| Formula | Space group | Case | Theory | Average DOS within approximately ±0.2 eV of the Fermi level [states/eV per atom] |
|---|---|---|---|---|
| PtNi3GeSi3 | Pm | at 6 GPa | PBEsol | 0.290 |
| monoclinic Ni<sub>4</sub>ZrSrP<sub>4</sub> | C2/m | P = 6 GPa | r2SCAN | 0.298 |